{"formula": "the reaction Si2H6* → 2 SiH3* on Si-terminated CoSi2(111) precovered with 1.3 iPr-amd per nm²", "case": "1.49 nm² cell, iPr-amd: N,N'-diisopropylacetamidinate", "xc": "optB88-vdW//rev-vdW-DF2", "remark": "the same calculation in rev-vdW-DF2 missed its lab check on clean surfaces' barriers; the clean surface's cell may differ in width", "TS energy shift, covered minus clean surface, gas-referenced [eV]": 0.32}
{"formula": "the reaction Mo((CH3)3CN)2(N(CH3)2)2* → Mo((CH3)3CN)2(CH3NCH2)(N(CH3)2)* + H* on Mo(321) precovered with 3.0 N(CH3)2 per nm²", "case": "1.67 nm² cell", "xc": "optB88-vdW//rev-vdW-DF2", "remark": "the same calculation in rev-vdW-DF2 missed its lab check on clean surfaces' barriers; it binds differently on the clean surface; the clean surface's value is doubtful; further bonds break past the saddle", "TS energy shift, covered minus clean surface, gas-referenced [eV]": 4.66}
{"formula": "reaction Mo((CH3)3CN)2(N(CH3)2)2* → Mo(CH3C(CH2)(CH3)N)((CH3)3CN)(N(CH3)2)2* + H* on Si-terminated tetragonal MoSi2(112) precovered with 1.8 (CH3)3CN per nm²", "case": "in-plane cell area 1.65 nm²", "xc": "optB88-vdW//rev-vdW-DF2", "remark": "the same calculation in rev-vdW-DF2 missed its lab check on clean surfaces' barriers; the surface itself rearranges; it binds differently on the clean surface", "TS energy shift, covered minus clean surface, gas-referenced [eV]": 1.46}
{"formula": "the reaction Ir(acac)(CO)2* → Ir(acac)(CO)* + CO* on Ir(111) precovered with 23.0 B per nm²", "case": "1.61 nm² cell, acac: acetylacetonate", "xc": "rev-vdW-DF2", "remark": "this method missed its lab check on clean surfaces' barriers; the layer has a lower arrangement that the search missed; the barrier may be far too high, as the path may not begin at the reactant's lowest pose; the surface itself rearranges; the search may have missed a lower arrangement of the layer; it binds differently on the clean surface", "TS energy shift, covered minus clean surface, gas-referenced [eV]": 0.67}
{"formula": "the reaction Si2H6* → 2 SiH3* on Co/Si-terminated CoSi(100) precovered with 0.6 iPr-dad per nm²", "case": "1.56 nm² cell, iPr-dad: 1,4-diisopropyl-1,4-diazabutadiene", "xc": "r2SCAN+rVV10//rev-vdW-DF2", "remark": "the same calculation in rev-vdW-DF2 missed its lab check on clean surfaces' barriers; the slab's lower magnetic state isn't used; the clean surface's value is doubtful; the clean surface's cell may differ in width", "TS energy shift, covered minus clean surface, gas-referenced [eV]": 0.20}
{"formula": "the reaction Rh(CH2CHCH2)3* → Rh(CH2CHCH2)2(CH2CHCH)* + H* on Rh(111) precovered with 12.7 H per nm²", "case": "1.57 nm² cell", "xc": "rev-vdW-DF2", "remark": "this method missed its lab check on clean surfaces' barriers; the clean surface was searched harder than the layer; it binds differently on the clean surface", "TS energy shift, covered minus clean surface, gas-referenced [eV]": 0.16}
{"formula": "reaction CH3CH2I* → CH3CHI* + H* on Ru(0001) precovered with 0.6 p-cymene per nm²", "case": "1.59 nm² cell, cymene: p-cymene", "xc": "optB88-vdW//rev-vdW-DF2", "remark": "the same calculation in rev-vdW-DF2 missed its lab check on clean surfaces' barriers; only an estimate, as no saddle converged; the clean surface's cell may differ in width; the clean surface's value is doubtful; further bonds break past the saddle; the top lies below the separated reactants or products", "TS energy shift, covered minus clean surface, gas-referenced [eV]": 0.33}
{"formula": "the reaction Si3H8* → SiH3SiHSiH3* + H* on Si-terminated MnP-type RhSi(011) (axes b < a < c) precovered with 8.8 Cl per nm²", "case": "1.58 nm² cell", "xc": "r2SCAN+rVV10//rev-vdW-DF2", "remark": "the same calculation in rev-vdW-DF2 missed its lab check on clean surfaces' barriers; the barrier may be far too high, as the path may not begin at the reactant's lowest pose; the layer rearranges into a higher form than its reference, and a lower one may exist; the barrier may be too low, as DFT didn't follow the whole path; the clean surface was searched harder than the layer", "TS energy shift, covered minus clean surface, gas-referenced [eV]": 0.19}
{"formula": "dissociation of adsorbed Si2Cl6 into 2 adsorbed SiCl3 on the Si-terminated NbSi2(10-12) surface precovered with 3.9 Si per nm²", "case": "in-plane cell area 1.53 nm²", "xc": "RPBE//rev-vdW-DF2", "remark": "the search may have missed a lower arrangement of the layer; the clean surface's value is doubtful; DFT didn't follow the whole path; it binds differently on the clean surface", "TS energy shift, covered minus clean surface, gas-referenced [eV]": 0.06}
{"formula": "the reaction Ti(N(CH3)2)2Cl2* → Ti(N(CH3)2)Cl2* + N(CH3)2* on Si-terminated C54-TiSi2(111) precovered with 13.9 H per nm²", "case": "1.36 nm² cell", "xc": "r2SCAN+rVV10//rev-vdW-DF2", "remark": "the same calculation in rev-vdW-DF2 missed its lab check on clean surfaces' barriers; the surface itself rearranges; the layer rearranges into a higher form than its reference, and a lower one may exist; may include a further rebuilding of the surface; getting through the layer probably has a higher barrier; it binds differently on the clean surface", "TS energy shift, covered minus clean surface, gas-referenced [eV]": 1.01}
{"formula": "reaction Al(CH3CH(CH2)CH3)3* → Al(CH3CH(CH2)CH3)2* + CH3CH(CH2)CH3* on Al-terminated RuAl(100) precovered with 1.9 Me-amd per nm²", "case": "1.61 nm² cell, Me-amd: N,N'-dimethylacetamidinate", "xc": "RPBE//rev-vdW-DF2", "remark": "the barrier may be far too high, as the path may not begin at the reactant's lowest pose; the saddle has no imaginary mode on a rigid slab; the clean surface was searched harder than the layer", "TS energy shift, covered minus clean surface, gas-referenced [eV]": 1.59}
{"formula": "reaction MoBr4* + Si* → MoBr3* + SiBr* on Si-terminated Mo3Si(110) precovered with 8.9 Si per nm²", "case": "in-plane cell area 1.35 nm²", "xc": "r2SCAN+rVV10//rev-vdW-DF2", "remark": "the same calculation in rev-vdW-DF2 missed its lab check on clean surfaces' barriers; only an estimate, as no saddle converged", "TS energy shift, covered minus clean surface, gas-referenced [eV]": 1.40}